{"formula": "monoclinic gallium oxide", "case": "Ce_Ga center, octahedrally coordinated Ga site, q = +1, without phonon-carrier scattering, orientation-averaged", "xc": "PBEsol (partly with r2SCAN force constants) + T-matrix and Boltzmann transport", "remark": "the same calculation in r2SCAN missed its lab check on dopants that give free carriers; the defect's scattering is probably a little low", "number density of defects degrading the 300 K lattice thermal conductivity by 10% [cm⁻³]": 1.8e+19, "number density of defects degrading the 300 K lattice thermal conductivity by 50% [cm⁻³]": 3.6e+20}
{"formula": "zincblende GeSi", "case": "Pt_i center, ordered approximant, zero net defect charge", "xc": "PBEsol (partly with r2SCAN force constants) + T-matrix and Boltzmann transport", "remark": "the same calculation in r2SCAN missed its lab check; may not be converged in the phonon mesh; from a small supercell, whose images affect the defect strongly; the real, disordered material conducts heat much less well; rough, as an atom is too loosely held to be harmonic", "number density of defects degrading the 300 K lattice thermal conductivity by 10% [cm⁻³]": 6.8e+17, "number density of defects degrading the 300 K lattice thermal conductivity by 50% [cm⁻³]": 1.8e+19}
{"formula": "wurtzite ZnO", "sg": "P63mc", "case": "Mn on Zn's site, charge +1, 4 unpaired electrons, no free-carrier scattering, averaged over directions", "xc": "HSE06 (partly with r2SCAN force constants) + T-matrix and Boltzmann transport", "remark": "the same calculation in r2SCAN missed its lab check on dopants that give free carriers; the defect's scattering is probably a little low; leaves out scattering by the defect's spin or reorientation; from a small supercell, whose images affect the defect strongly", "number density of defects degrading the 300 K lattice thermal conductivity by 10% [cm⁻³]": 2.3e+19, "number density of defects degrading the 300 K lattice thermal conductivity by 50% [cm⁻³]": 3e+20}
{"formula": "4H-silicon carbide", "case": "La_C center, La_C(h) in 4H, charge state +2, 1 unpaired e⁻, off-center relaxation, phonon scattering by free carriers omitted, orientationally averaged", "xc": "PBEsol (partly with r2SCAN force constants) + T-matrix and Boltzmann transport", "remark": "the same calculation in r2SCAN missed its lab check on dopants that give free carriers; the defect's scattering is probably a little low; leaves out scattering by the defect's spin or reorientation; from a small supercell, whose images affect the defect strongly; sensitive to a small gap between the defect's levels", "number density of defects degrading the 300 K lattice thermal conductivity by 10% [cm⁻³]": 9.9e+17, "number density of defects degrading the 300 K lattice thermal conductivity by 50% [cm⁻³]": 1.8e+19}
{"formula": "β-Si3N4", "sg": "P63/m", "case": "Cd on Si's site, charge -2, no free-carrier scattering, averaged over directions", "xc": "HSE06 (partly with r2SCAN force constants) + T-matrix and Boltzmann transport", "remark": "the same calculation in r2SCAN missed its lab check on dopants that give free carriers; the defect's scattering is probably a little low; this method makes the pure crystal's conductivity far too high; a defect's relative effect may be much too large", "number density of defects degrading the 300 K lattice thermal conductivity by 10% [cm⁻³]": 1.5e+18, "number density of defects degrading the 300 K lattice thermal conductivity by 50% [cm⁻³]": 2.4e+19}
{"formula": "rhombohedral indium gallium zinc oxide", "sg": "R3m, #160", "case": "Ca_Zn center, direction-averaged, ordered cell, neutral charge state", "xc": "PBEsol (partly with r2SCAN force constants) + T-matrix and Boltzmann transport", "remark": "the same calculation in r2SCAN missed its lab check; the real, disordered material conducts heat much less well", "number density of defects degrading the 300 K lattice thermal conductivity by 10% [cm⁻³]": 1e+20}
{"formula": "cubic boron nitride", "case": "Mg_i center, charge state q = 0", "xc": "HSE06 (partly with r2SCAN force constants) + T-matrix and Boltzmann transport", "remark": "the same calculation in r2SCAN missed its lab check; from a small supercell, whose images affect the defect strongly", "number density of defects degrading the 300 K lattice thermal conductivity by 10% [cm⁻³]": 2.2e+18, "number density of defects degrading the 300 K lattice thermal conductivity by 50% [cm⁻³]": 3e+19}
{"formula": "bixbyite indium oxide", "case": "Ir_In center, S6 In site, +1 charge, spin-polarized with 1 unpaired electron(s), phonon–carrier scattering neglected", "xc": "HSE06 (partly with r2SCAN force constants) + T-matrix and Boltzmann transport", "remark": "the same calculation in r2SCAN missed its lab check on dopants that give free carriers; the defect's scattering is probably a little low; leaves out scattering by the defect's spin or reorientation", "number density of defects degrading the 300 K lattice thermal conductivity by 10% [cm⁻³]": 2.3e+20}
{"formula": "zincblende indium arsenide", "sg": "F-43m, #216", "case": "Mo_In center, +1 charge state with 2 unpaired e⁻, excluding scattering by free carriers", "xc": "r2SCAN + T-matrix and Boltzmann transport", "remark": "this method missed its lab check on dopants that give free carriers; the defect's scattering is probably a little low; leaves out scattering by the defect's spin or reorientation; the host's gap nearly or wholly closes in this functional", "number density of defects degrading the 300 K lattice thermal conductivity by 10% [cm⁻³]": 3.1e+19, "number density of defects degrading the 300 K lattice thermal conductivity by 50% [cm⁻³]": 5.4e+20}
{"formula": "wurtzite AlN", "sg": "P63mc", "case": "Fe on Al's site, charge +2, 3 unpaired electrons, no free-carrier scattering, averaged over directions", "xc": "r2SCAN + T-matrix and Boltzmann transport", "remark": "this method missed its lab check on dopants that give free carriers; the defect's scattering is probably a little low; leaves out scattering by the defect's spin or reorientation; rough, as its electronic state depends on the k-points; the force constants are rough", "number density of defects degrading the 300 K lattice thermal conductivity by 10% [cm⁻³]": 3.5e+18, "number density of defects degrading the 300 K lattice thermal conductivity by 50% [cm⁻³]": 4.5e+19}
{"formula": "monoclinic HfO2", "sg": "P21/c", "case": "interstitial C, neutral, averaged over directions", "xc": "r2SCAN + T-matrix and Boltzmann transport", "remark": "this method missed its lab check; the host's anharmonic force constants fit less well than usual; its structure depends on the supercell's size", "number density of defects degrading the 300 K lattice thermal conductivity by 10% [cm⁻³]": 7.3e+19}